Compound, Symmetry, Theory, Result
orthorhombic In3Rh2Ti2Zr, #38, r²SCAN, electronic density of states at the Fermi level N(EF) 0.37 per eV per atom
monoclinic Mo2TiTe6, #12, HSE06, theoretical band-gap energy 0.00 eV
monoclinic AgHfO5P, #15, r²SCAN, C11 111 GPa; C12 83.1 GPa; C13 50.1 GPa; C22 271 GPa; C23 101 GPa; C33 179 GPa
chalcophanite (ZnMn3O7·3H2O), -, r²SCAN+U+rVV10, C11 245 GPa; C12 71.3 GPa; C13 46.8 GPa; C33 102 GPa; C44 24.7 GPa; C14 6.5 GPa
rhombohedral GaCdSbTe, #160, r²SCAN + SOC, SOC-corrected r2SCAN band gap 0.10 eV
tetragonal Zn2TiSc, #123, r²SCAN, "ħω_p 3.17 eV; rms Fermi velocity ⟨v_F²⟩^(1/2) 3.75 ×10⁵ m/s; resistivity–mean free path product (ρλ) 19.6 ×10⁻¹⁶ Ω m²; ħω_p,min 2.71 eV; ħω_p (max) 3.37 eV; ρ × λ (best axis) 17.9 ×10⁻¹⁶ Ω m²"
monoclinic ordered K0.5Li0.5NH2SO3, #4, r²SCAN, K/G 1.80; longitudinal speed of sound 4.51 km s⁻¹; shear wave velocity 2.55 km s⁻¹; Debye-averaged speed of sound 2.83 km s⁻¹; ΘD 372 K; lower limit of lattice thermal conductivity 1.0 W/(m K)
tetragonal ordered LaRhGe0.5Si0.5, #99, r²SCAN, electric field gradient Vzz at Rh -5.15 ×10²¹ V/m²; EFG asymmetry parameter η at the Rh site 0.16; electric field gradient Vzz at Ge -0.93 ×10²¹ V/m²; EFG asymmetry parameter η at the Ge site 0.00; magnitude of the Ge quadrupole coupling constant 4.39 MHz; highest NQR transition frequency for Ge 0.732 MHz